{"formula": "H3PO4-induced splitting of Si(OH)3-OSiH3 (SiO2 model cluster) at its Si–O bond under aqueous conditions", "case": "1 further explicit water, etchant at 1 mol/L, associative path", "xc": "LC-ωPBE-D3(BJ)/SMD//B3LYP-D4", "remark": "this method missed its lab check", "Gibbs free energy of association of the separated reactants into the reactant complex at 25 °C [kJ mol⁻¹]": 14.7, "ΔG_TS1 relative to the sum of the isolated reactants (Si–O bond making, T = 25 °C) [kJ mol⁻¹]": 46.7, "ΔG of the first intermediate (adduct) vs. separated reactants at 25 °C [kJ mol⁻¹]": 42.1, "ΔG of TS2 vs. separated reactants (H transfer, 25 °C) [kJ mol⁻¹]": 72.9, "ΔG(separated reactants → adduct Int2) at 25 °C [kJ mol⁻¹]": 55.4, "TS3 free energy vs. free reactants (Si-O bond rupture, 25 °C) [kJ mol⁻¹]": 64.9}
{"formula": "alpha-quartz silica", "sg": "P3221, #154", "case": "point defect Os(Si), charge +2, spin 1, about C2 symmetry, nucleus: O with 2 Si at 1.58 to 1.63 Å, 4.1 Å from the atom with the most spin, mean of 2 alike", "xc": "DD-PBE0 on HSE06 geometries", "remark": "the ground state is unsure", "¹⁷O isotropic hyperfine coupling constant [MHz]": -0.72, "anisotropic ¹⁷O hyperfine coupling constant b (A∥ = a + 2b) [MHz]": -0.39, "electric quadrupole interaction constant eQV_zz/h of O-17 [MHz]": -5.35, "spin density integrated over the atom's Voronoi cell [electrons]": 0.003}